First-principles data

- Si in Fd-3m, interstitial O at the Lomer edge dislocation, Burgers vector 1/2⟨110⟩, line along ⟨110⟩, glide plane (001), core structure: 5/7 ring, one defect per 15.4 Å of line: r2SCAN (remark: this method missed its lab check; the crystal between the cell's cores is strongly sheared) Eb to the dislocation (Eb > 0 attractive), EF − E_VBM = 0.21 eV 1.50 eV, Eb to the dislocation (Eb > 0 attractive), EF − E_VBM = 0.54 eV 1.50 eV
- hexagonal silicon carbide in P6₃mc, Al_i at the 90° Si-core Shockley partial in the basal plane, 4H polytype, Burgers vector 1/3⟨1-100⟩, line along ⟨11-20⟩, glide plane (0001), core structure: glide set, with the double-period reconstruction, one defect per 12.3 Å of line: r2SCAN (remark: this method missed its lab check in Si) defect–dislocation interaction energy at EF = Eg/2 above the VBM, attraction counted as positive, charge +1 at the core and +3 in bulk 2.09 eV, segregation energy to the dislocation for charge state +3, sign chosen so that positive means attraction 1.02 eV, segregation energy to the dislocation for charge state +2, sign chosen so that positive means attraction 1.70 eV, segregation energy to the dislocation for charge state +1, sign chosen so that positive means attraction 3.01 eV, segregation energy to the dislocation for charge state 0, sign chosen so that positive means attraction 3.92 eV
- Mo in Im-3m, W on Mo's site at the ⟨100⟩ edge dislocation, Burgers vector ⟨100⟩, line along ⟨011⟩, glide plane (011), one defect per 8.9 Å of line: r2SCAN on PBEsol geometries (remark: this method missed its lab check in other metals; only the best place tried, as it's hardly bound or is repelled) binding energy to the dislocation (positive = attractive) -0.01 eV
- cubic metallic rhodium in Fm-3m, Os_Rh at the 1/2⟨110⟩ edge dislocation, b = 1/2⟨110⟩, line direction ⟨112⟩, slip plane (111), defect spacing of 9.3 Å along the line: r2SCAN on PBEsol geometries (remark: this method missed its lab check in other metals) binding energy to the dislocation (positive = attractive) 0.02 eV
- hexagonal gallium(III) nitride in P6₃mc, interstitial H at the core of the pure screw threading dislocation with b = [0001], screw dislocation, b = [0001], line parallel to b, lowest-energy core configuration found, 1 defect per 10.4 Å of dislocation length: HSE06 on r2SCAN geometries (remark: the same calculation in r2SCAN missed its lab check in Si) segregation energy to the dislocation for charge state +1, sign chosen so that positive means attraction 2.10 eV, segregation energy to the dislocation for charge state -1, sign chosen so that positive means attraction 3.44 eV
- GaAs in F-43m, Te on As's site at the As core of the 90° Shockley partial, Burgers vector 1/6⟨112⟩, line along ⟨110⟩, glide plane (111), core structure: glide set, with the double-period reconstruction, one defect per 16.0 Å of line: dielectric-dependent r2SCAN hybrid on r2SCAN geometries (remark: the same calculation in r2SCAN missed its lab check in Si; includes the potential of a charged line, which depends on the cell) defect–dislocation interaction energy at EF = Eg/2 above the VBM, attraction counted as positive, charge -1 at the core and +1 in bulk 0.33 eV
- hexagonal ruthenium metal in P6₃/mmc, Mn at an Ru lattice site, (0001)⟨11-20⟩ edge dislocation,, slip vector 1/3⟨11-20⟩, slip plane (0001), line sense along ⟨1-100⟩, linear defect density 1 per 9.3 Å: RPBE on PBEsol geometries (remark: the same calculation in r2SCAN missed its lab check in other metals) binding energy to the dislocation (positive = attractive) 0.45 eV
- cubic tungsten in Im-3m, substitutional Pd on the W site at the 1/2⟨111⟩ screw dislocation, b = 1/2⟨111⟩, line direction ⟨111⟩, defect spacing of 8.2 Å along the line: r2SCAN on PBEsol geometries (remark: this method missed its lab check) binding energy to the dislocation (positive = attractive) 1.22 eV